Computed values

| formula | symmetry | system | method | remark | result |
|---|---|---|---|---|---|
| trigonal ditantalum nitride | P-31m, no. 162 | C interstitial, energetically preferred kick-out site, C on the N site with the N atom pushed off-lattice, C coordinated by 6 Ta | r²SCAN | rough, from a coarse k-mesh | V_rel 4.1 Å3 |
| α-quartz SiO2 | P3221 | B on Si's site next to interstitial K, in its lowest form at each charge | DD-r²SCAN | depends on the cell's size; not checked against measurements | defect relaxation volume for q = 0 25.3 Å3; slope of the defect formation energy versus biaxial strain in the (001) plane (tensile positive) for charge state 0 -135 meV/%; strain derivative of the defect formation energy for uniaxial stress along [100] (tensile strain positive), charge state 0, minimum over defect orientations -109 meV/%; highest slope of formation energy vs. tensile strain among defect orientations, uniaxial stress along [100], charge 0 3 meV/% |